formula, system, functional, remark, ns(defect) − ns(no defect) within the same atom's sphere
a-InGaZnO₄ (cooling rate 3 K/ps), "Ga atom (with a share of the trapped electrons; neighbours O at 1.84, 1.93 and 2.00 Å; nearest metal Zn at 2.55 Å; 1.54 Å from the defect) at an O vacancy (charge 0; the missing O was bonded to 2 Ga and 2 Zn; nearest metals Ga at 1.5 Å, Zn at 1.8 Å, Zn at 1.9 Å, Ga at 2.4 Å and Zn at 3.5 Å)", r²SCAN, a learned potential made the glass, 0.09
amorphous In-Ga-Zn oxide (In:Ga:Zn = 1:1:2), "In atom (with a share of the trapped electrons; neighbours O at 2.14, 2.15, 2.29 and 2.31 Å; nearest metal In at 2.80 Å; 5.02 Å from the defect) at interstitial H (charge -1; as a hydroxyl; nearest metals Ga at 2.4 Å, In at 2.6 Å, Zn at 2.9 Å, Ga at 3.1 Å and Ga at 3.3 Å)", r²SCAN, "a learned potential made the glass; metals trap two of the electrons, and in HSE06 such forms are almost never as stable as charge +1; includes a lasting rearrangement of the glass", 0.11
amorphous indium gallium zinc oxide with an atomic ratio of In:Ga:Zn = 3:1:2, "In atom (with a share of the trapped electrons; neighbours O at 2.08, 2.16, 2.17 and 2.57 Å; nearest metal Zn at 3.14 Å; 3.02 Å from the defect) at interstitial H (charge -1; as a hydroxyl; nearest metals Zn at 2.5 Å, Ga at 2.9 Å, In at 2.9 Å, Ga at 2.9 Å and In at 3.0 Å)", r²SCAN, "a learned potential made the glass; it may ionize in a larger cell; metals trap two of the electrons, and in HSE06 such forms are almost never as stable as charge +1", 0.18
amorphous indium gallium zinc oxide with an atomic ratio of In:Ga:Zn = 2:1:1, "In atom (with a share of the trapped electrons; neighbours O at 2.09, 2.31, 2.34, 2.48 and 2.59 Å; nearest metal In at 3.18 Å; 1.75 Å from the defect) at an O vacancy (charge 0; the missing O was bonded to 2 In and 1 Ga; nearest metals In at 1.6 Å, In at 1.8 Å, In at 2.7 Å, Ga at 2.8 Å and Ga at 3.4 Å)", r²SCAN, a learned potential made the glass, 0.12